Calculated properties

r2SCAN run on AlIn₄As₃Sb₂(112̄0) (R3m), 4.4 Å thick finished: mean distance to the nearest neighbour = 2.585 Å, distance between the film's outermost nuclei = 3.184 Å, shortest distance between two atoms = 2.396 Å
HSE06 run on KN3 (R-3m), (11-20) surface, 4.1 Å film finished: mean distance to the nearest neighbour = 1.549 Å, distance between the film's outermost nuclei = 2.022 Å, shortest distance between two atoms = 1.172 Å
HSE06 run on W₂SrO₆(010) (C2/m), 17.6 Å thick finished: mean distance to the nearest neighbour = 1.933 Å, distance between the film's outermost nuclei = 17.05 Å, shortest distance between two atoms = 1.760 Å
r2SCAN run on Cu₃Ag₂F₈(110) (C2/m), 5.1 Å thick finished: mean distance to the nearest neighbour = 1.938 Å, distance between the film's outermost nuclei = 3.126 Å, shortest distance between two atoms = 1.848 Å
r2SCAN run on AlAgY(101̄0) (P6̄2m), 18.6 Å thick finished: mean distance to the nearest neighbour = 2.811 Å, distance between the film's outermost nuclei = 17.36 Å, shortest distance between two atoms = 2.661 Å
r2SCAN run on HgZnSSe (R3m), (11-20) surface, 4.0 Å film finished: mean distance to the nearest neighbour = 2.355 Å, distance between the film's outermost nuclei = 2.801 Å, shortest distance between two atoms = 2.248 Å
HSE06 run on Ca2PtO4 (Pbam), (100) surface, 5.7 Å film finished: mean distance to the nearest neighbour = 2.056 Å, distance between the film's outermost nuclei = 4.850 Å, shortest distance between two atoms = 1.986 Å
PBEsol run on FeMn₂B₂(101) (P4/mbm), 6.4 Å thick finished: mean distance to the nearest neighbour = 1.971 Å, distance between the film's outermost nuclei = 5.862 Å, shortest distance between two atoms = 1.780 Å
r2SCAN run on PbBa₂(001) (Pnma), 15.9 Å thick finished: mean distance to the nearest neighbour = 3.534 Å, distance between the film's outermost nuclei = 14.73 Å, shortest distance between two atoms = 3.389 Å
r2SCAN run on Pt₅Co(100) (Cmmm), 7.7 Å thick finished: mean distance to the nearest neighbour = 2.667 Å, distance between the film's outermost nuclei = 5.716 Å, shortest distance between two atoms = 2.628 Å
PBEsol run on La₅CS₄, (110) film, film thickness ~13 Å, {210}-oriented with respect to the parent cubic axes, Y in place of the outermost La finished: mean distance to the nearest neighbour = 2.690 Å, height between the outermost atoms = 11.45 Å, distance from a replaced site to the nearest atom of the rest of the film = 2.275 Å
r2SCAN run on MgAgCl3 (P-31m), (10-10) surface, 5.7 Å film finished: mean distance to the nearest neighbour = 2.377 Å, distance between the film's outermost nuclei = 4.598 Å, shortest distance between two atoms = 2.308 Å
PBEsol run on Sn₂Mg(110) (C2/m), 9.2 Å thick finished: mean distance to the nearest neighbour = 3.037 Å, distance between the film's outermost nuclei = 7.870 Å, shortest distance between two atoms = 2.945 Å
HSE06 run on Ba₂PI(112̄0) (R3̄m), 11.7 Å thick finished: mean distance to the nearest neighbour = 3.199 Å, distance between the film's outermost nuclei = 9.548 Å, shortest distance between two atoms = 3.004 Å
PBEsol run on Sn₃Pt₇(110) (C2/m), 7.6 Å thick finished: mean distance to the nearest neighbour = 2.661 Å, distance between the film's outermost nuclei = 6.514 Å, shortest distance between two atoms = 2.625 Å
HSE06 run on NbRb₂O₃F(100) (I4mm), 10.0 Å thick finished: mean distance to the nearest neighbour = 2.199 Å, distance between the film's outermost nuclei = 8.483 Å, shortest distance between two atoms = 1.759 Å
r2SCAN run on Sn₆CuAu₂Ni₃(101̄0) (P3̄m1), 7.0 Å thick finished: mean distance to the nearest neighbour = 2.557 Å, distance between the film's outermost nuclei = 5.728 Å, shortest distance between two atoms = 2.486 Å
r2SCAN run on Ga₃PtLa(100) (I4mm), 6.5 Å thick finished: mean distance to the nearest neighbour = 2.650 Å, distance between the film's outermost nuclei = 4.652 Å, shortest distance between two atoms = 2.465 Å
HSE06+D3 run on Hf3S4Se2 (P31m), sheet, 4 layers finished: mean distance to the nearest neighbour = 2.559 Å, height between the outermost atoms = 21.26 Å, mean spacing of the layers = 6.082 Å
PBEsol run on NbTi₂C, (100) film, thickness ≈ 10 Å, indices referred to the ordered cell, Al substituted for the outermost Ti finished: mean distance to the nearest neighbour = 2.207 Å, height between the outermost atoms = 8.322 Å, distance from a replaced site to the nearest atom of the rest of the film = 2.031 Å
r2SCAN run on GaZn₄Pt₅(101) (P4/mmm), 8.4 Å thick finished: mean distance to the nearest neighbour = 2.561 Å, distance between the film's outermost nuclei = 7.814 Å, shortest distance between two atoms = 2.484 Å
PBEsol run on InNa₄Br₅, (100) film, film thickness ~14 Å, {310}-oriented with respect to the parent cubic axes, Li in place of the outermost Na finished: mean distance to the nearest neighbour = 2.837 Å, height between the outermost atoms = 12.93 Å, distance from a replaced site to the nearest atom of the rest of the film = 2.468 Å
r2SCAN run on AlLa₂Mg(110) (P4/mmm), 10.7 Å thick finished: mean distance to the nearest neighbour = 3.279 Å, distance between the film's outermost nuclei = 8.363 Å, shortest distance between two atoms = 3.179 Å
r2SCAN run on Ti4SnC2P (P-6m2), (11-20) surface, 4.7 Å film finished: mean distance to the nearest neighbour = 2.195 Å, distance between the film's outermost nuclei = 3.891 Å, shortest distance between two atoms = 1.987 Å